Compound & Space group & System & Theory & Remark & Result \\
\hline
CuRb₅Se₃ & P31m & Sb substitutional on Se (Sb_Se), 1 in 9 & r2SCAN+D4 & doubtful: it includes the strain energy of another functional's geometry & energy of substitution 2.38 eV \\
WMoS₂Se₂ & P3m1 & N substitutional on Se (N_Se) (next to 3 Mo), 1 in 8 & LDA & doubtful: it includes the strain energy of another functional's geometry & energy of substitution 0.34 eV \\
C49 TiSi2 & Cmcm & (001) surface, 8.8 Å film & LDA & - & N(E) within ~0.2 eV of E_F 0.345 states/eV per atom \\
Ga₄Te₂SeS & - & freestanding sheet & PBEsol & - & ionization potential (IP) 5.48 eV \\